Calculated properties

rhombohedral K3TaSeTe3 (R3m)
functional: r²SCAN
formation energy: -1.1 eV/atom

4H-SiC (P63mc), +1.2% shear strain between [1-100] and [0001]
functional: rMGGAC
calculated band gap: 2.9 eV
experiment: unstrained SiC (4H, P63mc): band gap = 3.26 eV (below 5 K)

tetragonal SmMnGe (P4/nmm), at the lattice parameters of SmMnSi
functional: PBEsol
net magnetic moment: 2.7 μB/atom

Y2HgAl (P4/mmm)
functional: HSE06
calculated band gap: 0.0 eV